First-principles data

Calculations on O3 Pb2 (P2<sub>1</sub>/c, #14) with r²SCAN (remark: without LO-TO splitting) yield a highest optical phonon frequency at Γ of 565 cm^-1.